r2SCAN+SOC gives K3AlP2 (space group Ibam) an E_f of -0.64 eV/atom. LDA gives Sn2Sc2S5 (space group P-3m1) an E_f of -1.32 eV/atom.